First-principles data

Task: estimate the r2SCAN + SOC result for rhombohedral GaRhO3 in R-3.
Answer: VB spin splitting 0.00 meV, spin-splitting parameter α of the valence band 0.00 eV Å, conduction-band spin splitting Δ_c 0.00 meV and conduction-band spin-splitting coefficient α 0.00 eV Å

Q: What does r2SCAN+U give for monoclinic SrZnCo2F8 in P2/m?
A: The separation of the two highest valence bands in the VBM spin channel is 0.00 eV.

Q: What does r2SCAN meta-GGA give for cubic Hf2CrIr in Fm-3m?
A: The magnetic moment at the Hf site is -0.16 μB and the magnetic moment at the Cr site is 1.35 μB.

Q: What does r2SCAN+rVV10 shifted to the HSE06 gap give for monoclinic C5H6S4 in C2/c?
A: The refractive index n for 589 nm light polarised at 26° to the c axis is 2.10, the real part of the refractive index for E ∥ b at 589 nm is 2.11 and the 589 nm refractive index along an indicatrix axis inclined at 32° to a is 2.63.

Q: What does r2SCAN meta-GGA give for tetragonal TiTaAl6 in P4/mmm?
A: The electronic DOS at the Fermi energy is 0.25 per eV per atom.

Task: estimate the r2SCAN meta-GGA result for tetragonal ScZn2In in P4/mmm.
Answer: ε_1 at 633 nm -1.1 and ε″(633 nm) 18

Q: What does r2SCAN+rVV10 give for monoclinic Sr2SnGeN in P2_1/m?
A: The interband part of Im ε(ω) at a photon energy of 3 eV is 10 and the interband part of Im ε(ω) at a photon energy of 5 eV is 7.9.

Q: What does r2SCAN+rVV10 give for triclinic C8H26O4Pt2 in P-1?
A: The m*_DOS (electrons) is 3.6 m_0, the conduction band effective density of states N_c at 300 K is 1.7e+20 cm^-3, the energy offset of the second conduction band from the first is 0.04 eV, the hole effective mass m_p* is 39 m_0, the effective hole mass for density of states calculations is 10 m_0 and the 300 K effective density of valence-band states N_V is 8.3e+20 cm^-3.

Q: What does r2SCAN+U give for monoclinic NaSrCrO4 in P2_1/m?
A: The absolute difference between majority- and minority-spin VBM energies is 2.14 eV and the spin splitting between the conduction band edges is 0.83 eV.

Task: estimate the r2SCAN meta-GGA result for U3Co4Ge7 in I4/mmm.
Answer: bare plasma frequency ω_pl 2.73 eV, √⟨v_F²⟩ 2.61 ×10⁵ m/s, resistivity–mean free path product (ρλ) 19.1 ×10⁻¹⁶ Ω m², ω_p,min 1.55 eV, Drude plasma energy (maximum over directions) 3.16 eV and resistivity–mean free path product along the best axis 14.7 ×10⁻¹⁶ Ω m²

Q: What does r2SCAN meta-GGA give for rhombohedral Zr6AlN in R-3?
A: The formation enthalpy is -0.59 eV atom⁻¹.

Task: estimate the GW (G0W0 from r2SCAN) result for hexagonal SrCaAs2 in P-62m.
Answer: calculated E_g 1.04 eV

Task: estimate the r2SCAN+rVV10 result for triclinic C7H3NF2 in P-1.
Answer: E_hull 376 meV/atom, cohesive energy (E_coh) 5.42 eV atom⁻¹ and D_calc 1.63 g cm⁻³

Q: What does r2SCAN+U give for monoclinic Li4Cr3Nb2V3O16 in Cm?
A: The magnetization M is 0.00 Bohr magnetons per atom.

Task: estimate the r2SCAN+rVV10 result for trimeric TcOF4.
Answer: mean Bader basin volume V_Bader of Tc 9.3 Å³, mean Bader basin volume V_Bader of O 15.4 Å³ and mean Bader basin volume V_Bader of F 15.1 Å³

Q: What does r2SCAN meta-GGA give for monoclinic La4CNCl2 in P2/m?
A: The 450 nm reflectance is 18 %, the 550 nm reflectance is 17 %, the 633 nm reflectance is 33 % and the 650 nm reflectance is 36 %.